DFT results

Compound & Case & Functional & Remark & Result \\
\hline
bare Ru(0001) & dicobalt hexacarbonyl tert-butylacetylene adsorbed on a full inhibitor layer of aniline (bound by aniline → C6H6N* + ½ H2; 1.9 per nm²), 1.57 nm² cell & transition-state theory on optB88-vdW//r2SCAN+rVV10 & not checked against measurements; with estimated vibrations & k$_B$ T² d ln k$_{des}$/dT for molecular desorption at 250 °C 1.18 eV; log10[k$_{des}$,mol (s⁻¹)] at 150 °C 4.9; log10[k$_{des}$,mol (s⁻¹)] at 250 °C 7.6; log10[k$_{des}$,mol (s⁻¹)] at 350 °C 9.4 \\
NH$_2$-terminated α-cristobalite SiO$_2$(101) (4.9 NH$_2$/nm²) & bis(cyclopentadienyl)ruthenium adsorbed, slab cell with a surface area of 1.63 nm² & transition-state theory on rev-vdW-DF2//r2SCAN+rVV10 & not checked against measurements; the slab has a lower form; the surface is metastable, as it has a lower form & k$_B$ T² d ln k$_{des}$/dT for molecular desorption at 250 °C 0.56 eV; log10[k$_{des}$,mol (s⁻¹)] at 150 °C 9.7; log10[k$_{des}$,mol (s⁻¹)] at 250 °C 11.0; log10[k$_{des}$,mol (s⁻¹)] at 350 °C 11.8; log10[k$_{des}$,mol (s⁻¹)] at 450 °C 12.4 \\
TiC(100) (clean surface) & tricarbonyl(trimethylenemethane)ruthenium adsorbed on a full inhibitor layer of butanethiol (bound by BuSH → C4H9S* + H*; 2.5 per nm²), slab cell with a surface area of 1.21 nm² & transition-state theory on optB88-vdW//r2SCAN+rVV10 & not checked against measurements; with estimated vibrations & k$_B$ T² d ln k$_{des}$/dT for molecular desorption at 250 °C 0.69 eV; log10[k$_{des}$,mol (s⁻¹)] at 150 °C 9.3; log10[k$_{des}$,mol (s⁻¹)] at 250 °C 10.9; log10[k$_{des}$,mol (s⁻¹)] at 350 °C 12.0 \\
W(110), with half a layer of O in threefold hollows (2×1) & RuO4 adsorbed, 1.13 nm² cell & transition-state theory on optB88-vdW//r2SCAN+rVV10 & not checked against measurements; a bond of the adsorbed molecule is much longer than in the gas; includes a rearrangement of the surface & k$_B$ T² d ln k$_{des}$/dT for molecular desorption at 250 °C 6.46 eV; log10[k$_{des}$,mol (s⁻¹)] at 150 °C -59.5; log10[k$_{des}$,mol (s⁻¹)] at 250 °C -44.7; log10[k$_{des}$,mol (s⁻¹)] at 350 °C -34.8; log10[k$_{des}$,mol (s⁻¹)] at 450 °C -27.6 \\